| crystal | symmetry | case | theory | average volume per atom [Å3/atom] |
|---|---|---|---|---|
| AgScTe<sub>2</sub> | P3m1, trigonal | - | r2SCAN+rVV10 | 28.8 |
| BCa<sub>8</sub>O<sub>48</sub>Ru<sub>8</sub>Sr<sub>8</sub>Y<sub>7</sub> | P1, triclinic | - | HSE06 | 13.1 |
| Al<sub>3</sub>CsF<sub>18</sub>Si<sub>2</sub> | P3m1, trigonal | - | r2SCAN | 13.8 |
| Ca<sub>2</sub>Hf<sub>2</sub>Lu<sub>6</sub>Te<sub>15</sub> | P-1, triclinic | - | r2SCAN | 33.5 |
| MoNaO<sub>8</sub>ReSr | I-4, tetragonal | - | HSE06 | 14.6 |
| RhSiTe | P21/c | - | r2SCAN+rVV10 | 19.1 |
| WMoTe4 | Pmc21 | - | vdW-DF-cx | 24.8 |
| Cl<sub>8</sub>Li<sub>2</sub>Pb<sub>3</sub> | C2/m, monoclinic | treated as non-magnetic | HSEsol | 28.0 |
| As<sub>2</sub>HfZn | I-42d, tetragonal | - | HSE06 | 25.6 |
| ordered Ba<sub>0.5</sub>Ca<sub>0.5</sub>O<sub>2</sub> | P2<sub>1</sub>/c, monoclinic | - | r2SCAN | 14.6 |
| BCuS<sub>2</sub> | I-42d, tetragonal | - | r2SCANh | 14.1 |
| PdScSi | Pnma, orthorhombic | - | r2SCAN | 16.5 |
| MoS<sub>24</sub>Sc<sub>23</sub>Se<sub>23</sub>Te | P1, triclinic | - | r2SCAN | 21.6 |
| Ga<sub>2</sub>InNO<sub>3</sub> | Cc, monoclinic | - | HSE06 | 11.9 |
| O<sub>20</sub>S<sub>3</sub>Te<sub>6</sub> | Pm, monoclinic | - | r2SCAN+D4 | 14.9 |
| S<sub>21</sub>Ti<sub>20</sub> | Pmm2, orthorhombic | - | r2SCAN+D3 | 14.8 |
| CaLaMgO<sub>6</sub>Ta | Pc, monoclinic | - | r2SCAN | 12.3 |
| Nb<sub>4</sub>O<sub>15</sub>Sr<sub>4</sub> | P2<sub>1</sub>, monoclinic | treated as non-magnetic | r2SCAN | 13.7 |
| Mg12Pt9Zn4 | R-3m | - | r2SCAN | 17.0 |
| Ba<sub>2</sub>Ga | Pnma, orthorhombic | - | r2SCAN+rVV10 | 39.0 |
| BiOS | I4/mmm | - | r2SCAN+rVV10 | 18.6 |
| BiPtTe | P-3m1 | - | r2SCAN | 26.8 |
| HfSiTa | I4/mmm, tetragonal | - | r2SCAN | 17.7 |
| Hg<sub>2</sub>Pt<sub>3</sub>Se | I4/mmm, tetragonal | - | r2SCAN | 18.9 |
| BaP<sub>2</sub>Si | C2/c, monoclinic | - | r2SCANh | 25.4 |
| B<sub>2</sub>Mg<sub>3</sub>N<sub>4</sub> | Ccce, orthorhombic | - | HSE06 | 15.1 |
| CaCs<sub>2</sub>Lu<sub>4</sub>Te<sub>8</sub> | Pmma, orthorhombic | - | r2SCAN+rVV10 | 35.2 |
| CoSi<sub>4</sub> | P4/mmm, tetragonal | - | PBEsol | 13.9 |
| AgHf<sub>4</sub>Hg<sub>2</sub>N<sub>2</sub> | P2/m, monoclinic | - | r2SCAN | 16.9 |
| AlIr<sub>3</sub>Si<sub>3</sub> | P4<sub>1</sub>, tetragonal | - | PBEsol | 14.8 |
| BePd<sub>3</sub>Pt<sub>3</sub>Te<sub>2</sub> | P-62m, hexagonal | - | r2SCAN | 16.6 |
| CsSc<sub>6</sub>Te<sub>12</sub>Zr<sub>3</sub> | P-62m, hexagonal | - | r2SCAN+rVV10 | 31.8 |